Simulation summary

When Cu2MgO4 in Fd-3m is calculated with r2SCAN+U, the largest atomic moment is 1.02 μB, the magnetisation is 0.65 T and the lead of parallel spins over the best other order is 13.2 meV per magnetic atom.
We ran r2SCAN+rVV10 on Mg5CrAs4 in P3m1 and found that its largest atomic moment is 3.27 μB, its magnetisation is 0.01 T and its size of the spin polarisation at Fermi level is 15 %.
When SnIr2O7 in C2221 is calculated with r2SCAN+rVV10 (remark: the magnetic order is undecided), the largest atomic moment is 0.36 μB, the magnetisation is 0.07 T, the size of the spin polarisation at Fermi level is 15 % and the lead of parallel spins over the best other order is -7 meV per magnetic atom.
We ran r2SCAN on Ba2MoN2 in P-6 and found that its largest atomic moment is 0.38 μB, its magnetisation is 0.00 T and its lead of parallel spins over the best other order is -8 meV per magnetic atom.
When YBiCoO6 in P-1 is calculated with r2SCAN+U+rVV10, the largest atomic moment is 0.55 μB and the magnetisation is 0.00 T.
When FeAl2Ge in P2/m is calculated with r2SCAN, the largest atomic moment is 0.90 μB, the magnetisation is 0.00 T and the size of the spin polarisation at Fermi level is 8 %.
When RuV2O5 in P21/c is calculated with HSE06, the largest atomic moment is 0.96 μB, the magnetisation is 0.29 T and the lead of parallel spins over the best other order is 5 meV per magnetic atom.
We ran r2SCAN+U on CuCd4O5 in I4/m and found that its largest atomic moment is 0.69 μB, its magnetisation is 0.00 T and its lead of parallel spins over the best other order is -2 meV per magnetic atom.
When ZnFeAl2Te6 in R-3m is calculated with r2SCAN+rVV10, the largest atomic moment is 2.80 μB, the magnetisation is 0.00 T, the size of the spin polarisation at Fermi level is 0.00 % and the lead of parallel spins over the best other order is -39 meV per magnetic atom.
We ran r2SCAN on LaAuRuO4 in Pmc21 and found that its largest atomic moment is 0.87 μB, its magnetisation is 0.00 T and its lead of parallel spins over the best other order is -191 meV per magnetic atom.
When CaMnSiO5 in C2/c is calculated with r2SCAN, the largest atomic moment is 2.34 μB, the magnetisation is 0.00 T and the lead of parallel spins over the best other order is -48 meV per magnetic atom.
When NdTb2O5 in R-3m is calculated with r2SCAN (remark: 4f moments left out), the largest atomic moment is 0.29 μB, the magnetisation is 0.10 T, the size of the spin polarisation at Fermi level is 100 % and the lead of parallel spins over the best other order is 6 meV per magnetic atom.
When ZrVO3 in Pna21 is calculated with r2SCAN+U, the largest atomic moment is 2.11 μB, the magnetisation is 0.00 T and the lead of parallel spins over the best other order is -24 meV per magnetic atom.
We ran r2SCAN on Mg2Cr5C3 in R-3m (remark: the magnetic order is undecided) and found that its largest atomic moment is 2.06 μB, its magnetisation is 0.00 T and its size of the spin polarisation at Fermi level is 0.00 %.
We ran r2SCAN+U on SrTiO2 in P4mm and found that its largest atomic moment is 0.89 μB, its magnetisation is 0.00 T, its size of the spin polarisation at Fermi level is 0.00 % and its lead of parallel spins over the best other order is -84 meV per magnetic atom.
When Sr2Ti2AsF5 in P21 is calculated with r2SCAN+U (remark: the magnetic order is undecided), the largest atomic moment is 1.21 μB, the magnetisation is 0.04 T and the size of the spin polarisation at Fermi level is 7 %.
We ran r2SCAN+U on Mg6Mo2O9 in C2/m and found that its largest atomic moment is 1.67 μB and its magnetisation is 0.00 T.
When KBa5Hf4OsTcO18 in P2/m is calculated with r2SCAN, the largest atomic moment is 1.66 μB and the lead of parallel spins over the best other order is -49.4 meV per magnetic atom.
We ran r2SCAN+U on FeRhO3 in R3c and found that its largest atomic moment is 3.88 μB, its magnetisation is 0.00 T and its lead of parallel spins over the best other order is -123.4 meV per magnetic atom.
We ran r2SCAN+rVV10 on IrSb2O5 in Pc (remark: the magnetic order is undecided) and found that its largest atomic moment is 0.17 μB, its magnetisation is 0.01 T, its size of the spin polarisation at Fermi level is 1 % and its lead of parallel spins over the best other order is 1 meV per magnetic atom.
When NiIn3O6 in P-3 is calculated with r2SCAN+U (remark: the magnetic order is undecided), the largest atomic moment is 1.15 μB, the magnetisation is 0.10 T, the size of the spin polarisation at Fermi level is 100 % and the lead of parallel spins over the best other order is 0.0 meV per magnetic atom.
When Sc2Nb3Mn9Al in C2 is calculated with r2SCAN, the largest atomic moment is 3.22 μB, the magnetisation is 0.00 T and the size of the spin polarisation at Fermi level is 0.00 %.
We ran r2SCAN on Mn3RhB in Pm-3m and found that its largest atomic moment is 3.13 μB, its magnetisation is 0.00 T, its size of the spin polarisation at Fermi level is 0.00 % and its lead of parallel spins over the best other order is -72 meV per magnetic atom.
We ran r2SCAN+rVV10 on RuSiO5 in P4/nmm and found that its largest atomic moment is 0.75 μB, its magnetisation is 0.00 T, its size of the spin polarisation at Fermi level is 0.00 % and its lead of parallel spins over the best other order is -5 meV per magnetic atom.